Calculations on Ti3Ru2Tl3 [P-62m] with MACE-MPA-0 (machine-learned potential) yield a bulk modulus of 116 GPa.

With PET-OMat-S (machine-learned potential), we obtain for Pt16BiP [C2/m] a bulk modulus of 189 GPa.

With DFT (PBEsol), we obtain for Mg2GeS4 [P-3m1] (on the lattice of Mg2SiS4) a bulk modulus of 62 GPa.

With DFT (PBEsol), we obtain for VSn2 [Fddd] a bulk modulus of 107 GPa.

Experiment gives ZnS (cubic ZnS type, F-43m) a bulk modulus of 76 GPa (mean cation polyhedral modulus, equals crystal's by symmetry). Calculations on 9R-ZnS [R3m] with PET-MAD-S 1.6+D3(BJ) (machine-learned potential) yield a bulk modulus of 78 GPa.

With PET-OMat-S (machine-learned potential), we obtain for Ti2Fe2Rh2GaAl [P-4m2] a bulk modulus of 188 GPa.

Calculations on Ti3TaTl2C2 [P3m1] with DFT (PBEsol) yield a bulk modulus of 145 GPa.

With SevenNet-l3i5 (machine-learned potential), we obtain for Sn2Te2Se [Cmc21] a bulk modulus of 30 GPa.